* cristobalite-like GeSe2 [I-42d], As_Ge defect: hybrid DFT (HSE06) (remark: this method missed its lab check) highest stable charge 1 e, lowest stable charge -1 e